Simulation summary

Cu [Fm-3m], B trapped at a vacancy, B next to 12 Cu / DFT-r2SCAN / shortest B-Cu distance 2.46 Å / distance of B from the nearest ideal Cu site (a vacated one) 0.00 Å